DFT results

β-Si₃N₄(0001) functionalized with NH₂ at 6.0/nm² and NH at 6.0/nm², band of the scissor of NH2 bonded to Si (2 modes per cell) at the reacting site before the step N-H* + SiMe2(NMe2)2 → N-SiMe2(NMe2)* + HNMe2, 1.5 nm² cell
functional: rev-vdW-DF2
remark: such values missed their lab check in r2SCAN+rVV10
intensity-weighted band centre (harmonic): 1480 1/cm